Calculations on Mn at the Σ13 (431)[-111] symmetric tilt grain boundary in bcc Mo (0.99 solute atoms per nm²) with r2SCAN (remark: this method missed its lab check) yield a segregation energy from its most stable site in bulk Mo (negative if bound) (most stable site) of -0.34 eV.